DFT results

Formula; Space group; Case; Functional; Seebeck coefficient α at room temperature for 10¹⁹ cm⁻³ electron doping with relaxation time τ ∝ 1/DOS [μV/K]; p-type Seebeck coefficient S (10¹⁹ cm⁻³, 300 K, DOS-proportional scattering) [μV/K]
Al2I3Br3; No. 157; temperature: 300, doping: 19; scattering in proportion to the density of states in r2SCAN with spin-orbit coupling; -202; 309
ZnB2S4; I-4; temperature: 300, doping: 19; scattering in proportion to the density of states in r2SCAN; -186; 350
Au3NbTe4; No. 215; temperature: 300, bands: hse06, doping: 19; Boltzmann transport with scattering in proportion to the density of states (r2SCAN's bands fitted to HSE06's, with spin-orbit coupling); -470; 170